Simulation summary

According to PET-OMAD-S (machine-learned potential), TaSiC2 in R3m has a frequency of the lowest Γ-point optical mode (negative values denote imaginary frequencies) of 139.6 cm⁻¹.

At the PBEsol level, wurtzite MgO in P63mc shows a frequency of the lowest Γ-point optical mode (negative values denote imaginary frequencies) of 191.9 cm⁻¹, an average high-frequency dielectric constant of 3.010, a polarization-averaged long-wavelength refractive index of 1.735 and a birefringence n∥ − n⊥ relative to the optic axis of 0.032. In experiments on MgO (Fm-3m), the refractive index is 1.74 (mean index). In experiments on MgO (NaCl type, Fm-3m), the electronic permittivity is 2.95 (infrared reflectivity oscillator fit).

According to GFN1-xTB (tight binding), CuPt-ordered Ga0.5Al0.5As (+1.5% uniaxial deformation along [1-100]) has a frequency of the lowest Γ-point optical mode (negative values denote imaginary frequencies) of 43.00 cm⁻¹.

According to PET-OMat-S (machine-learned potential), Sc2CoSiAs4 in P-6m2 has a frequency of the lowest Γ-point optical mode (negative values denote imaginary frequencies) of -146.8 cm⁻¹.

According to PBEsol, delta-WC (applied [1-100]–[11-20] shear of +1.2%) has a frequency of the lowest Γ-point optical mode (negative values denote imaginary frequencies) of 591.0 cm⁻¹.

At the r²SCAN level, ordered Ta0.5Nb0.5VO5 in Pm shows a frequency of the lowest Γ-point optical mode (negative values denote imaginary frequencies) of 36.88 cm⁻¹, an average high-frequency dielectric constant of 5.063 and a polarization-averaged long-wavelength refractive index of 2.250.

According to SevenNet-l3i5 (machine-learned potential), Cu2InGaO4 in P-3m1 has a frequency of the lowest Γ-point optical mode (negative values denote imaginary frequencies) of 46.78 cm⁻¹.

At the vdW-DF2 level, PbFCl-type BaFCl shows a frequency of the lowest Γ-point optical mode (negative values denote imaginary frequencies) of 80.20 cm⁻¹.

At the PBEsol level, ordered Mg0.5Cd0.5Te in P4/mmm (-1% uniaxial deformation along [001]) shows a frequency of the lowest Γ-point optical mode (negative values denote imaginary frequencies) of 26.57 cm⁻¹.

According to GFN1-xTB (tight binding), ordered Si0.5Ge0.5 in P-3m1 (ε_biax = +2.4% in the (11-20) plane) has a frequency of the lowest Γ-point optical mode (negative values denote imaginary frequencies) of 72.61 cm⁻¹.

At the LDA level, MgPb in P4/mmm (remark: doubtful) shows a frequency of the lowest Γ-point optical mode (negative values denote imaginary frequencies) of 155.9 cm⁻¹.

According to PBE+D4, B2AsSb in P-4m2 has a frequency of the lowest Γ-point optical mode (negative values denote imaginary frequencies) of 156.6 cm⁻¹.

At the PBEsol level, VC in P-6m2 (ε_biax = -1% in the (0001) plane) shows a frequency of the lowest Γ-point optical mode (negative values denote imaginary frequencies) of 513.8 cm⁻¹.

At the PET-OMAD-S+D3(BJ) (machine-learned potential) level, WS2 in P63/mmc (+1% uniaxial strain along [11-20]) shows a frequency of the lowest Γ-point optical mode (negative values denote imaginary frequencies) of 33.46 cm⁻¹.

According to SevenNet-0 (machine-learned potential), ordered PtPdGe0.5Si1.5 in Pm has a frequency of the lowest Γ-point optical mode (negative values denote imaginary frequencies) of 40.78 cm⁻¹.

At the RPBE level, a 2D sheet of MoS2 shows a frequency of the lowest Γ-point optical mode (negative values denote imaginary frequencies) of 271.9 cm⁻¹.

At the PBEsol+D3(BJ) level, BaSrO2 in P4/mmm shows a frequency of the lowest Γ-point optical mode (negative values denote imaginary frequencies) of -65.44 cm⁻¹.

According to PET-OMAD-S (machine-learned potential), La5In3 in P63/mcm (remark: doubtful: it relaxed to a cell whose proportions differ from the given one's by over 8%) has a frequency of the lowest Γ-point optical mode (negative values denote imaginary frequencies) of -72.85 cm⁻¹.

According to PBEsol, tetragonal BaTiO3 has a frequency of the lowest Γ-point optical mode (negative values denote imaginary frequencies) of -107.8 cm⁻¹, an average high-frequency dielectric constant of 6.284, a polarization-averaged long-wavelength refractive index of 2.507 and a birefringence n∥ − n⊥ relative to the optic axis of -0.133. Experiment gives it an electronic permittivity of 5.76 (square of refractive index), a refractive index of 2.39 (single crystal, wavelength not explicitly stated) and a size of the birefringence of 0.055 (tetragonal, single crystal, at 589 nm, 298 K, optically negative, nc < na).

According to PET-OMat-S (machine-learned potential), ordered TaW0.5Mo0.5P2 in Pm has a frequency of the lowest Γ-point optical mode (negative values denote imaginary frequencies) of 113.7 cm⁻¹.

According to PBE, AgSi3 in P-6m2 has a frequency of the lowest Γ-point optical mode (negative values denote imaginary frequencies) of -80.37 cm⁻¹.

At the PW91 level, ScLi2 in I4/mmm (with the lattice vectors of ScAg2) shows a frequency of the lowest Γ-point optical mode (negative values denote imaginary frequencies) of 290.0 cm⁻¹.

According to r²SCAN, cubic KSnI3 (pressurized to 8 GPa) (remark: doubtful: the k-mesh, or the interpolation on it, may be too coarse) has a frequency of the lowest Γ-point optical mode (negative values denote imaginary frequencies) of -35.69 cm⁻¹.

At the PET-MAD-S 1.6+D3(BJ) (machine-learned potential) level, Sb2STe2 in P3m1 shows a frequency of the lowest Γ-point optical mode (negative values denote imaginary frequencies) of 14.19 cm⁻¹.

According to MACE-MPA-0 (machine-learned potential), LiSbTe2 in P-3m1 (-2% uniaxial deformation along [0001]) has a frequency of the lowest Γ-point optical mode (negative values denote imaginary frequencies) of 65.22 cm⁻¹.

According to PET-OMat-S (machine-learned potential), GdYPt2Pb2 in R3m has a frequency of the lowest Γ-point optical mode (negative values denote imaginary frequencies) of 40.81 cm⁻¹.

At the PBEsol level, cubic perovskite MgTiO3 shows a frequency of the lowest Γ-point optical mode (negative values denote imaginary frequencies) of -248.2 cm⁻¹.

At the PET-OMAD-S (machine-learned potential) level, Zn4SSe2Te in C2/m shows a frequency of the lowest Γ-point optical mode (negative values denote imaginary frequencies) of -39.94 cm⁻¹.

According to vdW-DF-cx, PbCdSnH2 in P3m1 has a frequency of the lowest Γ-point optical mode (negative values denote imaginary frequencies) of -47.95 cm⁻¹.

According to PET-OMat-S (machine-learned potential), PtCuIr in F-43m has a frequency of the lowest Γ-point optical mode (negative values denote imaginary frequencies) of 102.6 cm⁻¹.

According to rVV10, ordered W0.5Mo0.5Te2 in Pmmn (+0.75% uniaxial deformation along [001]) has a frequency of the lowest Γ-point optical mode (negative values denote imaginary frequencies) of 21.61 cm⁻¹.

At the PET-OMAD-S+D3(BJ) (machine-learned potential) level, ordered MgSn0.5Si0.5N2 in I-4 shows a frequency of the lowest Γ-point optical mode (negative values denote imaginary frequencies) of 218.3 cm⁻¹.